Simulation summary

Calculations on Rb2ThRe2N6 in C2/m with r²SCAN yield a conduction-band effective mass along b of 0.59 m_0, an electron effective mass me* at 4° from c of 0.67 m_0 and an effective electron mass at 4° to the a* axis of 2.6 m_0.